compound	space group	case	theory	nearest-neighbor Cl-Hf distance (charge state -1) [angstrom]
1T-HfS2	P-3m1	interstitial Cl	HSE06	2.53